Calculations on N on O's site in amorphous Ga-Zn oxide (Ga:Zn = 2:1) (charge +1, as N bonded to an O, with O bonded to Ga at 1.87 Å, Ga at 2.06 Å, and N bonded to Ga at 1.90 Å, Ga at 1.96 Å, Zn at 2.01 Å) with DFT-r2SCAN (remark: a learned potential made the glass) yield a O-N bond length of 1.528 Å, a highest harmonic wavenumber of the defect's atoms, with the host held of 788 cm-1, a Bader charge of that O of -0.92 e and a Bader charge of that N of -0.93 e.